Simulation summary

gaseous Fe(CO)4(PF3)⁻, doublet, anion of: tetracarbonyl(trifluorophosphine)iron / ωB97X-D3(BJ) (remark: the ion is at best metastable) / Hirshfeld charge on the Fe atom: -0.19 e / least positive Hirshfeld charge on one carbonyl ligand: -0.24 e / most positive Hirshfeld charge on one carbonyl ligand: -0.13 e / Hirshfeld charge on the trifluorophosphine ligand: -0.13 e / Hirshfeld spin population on the Fe atom: 0.47 / lowest Hirshfeld spin population on one carbonyl ligand: 0.00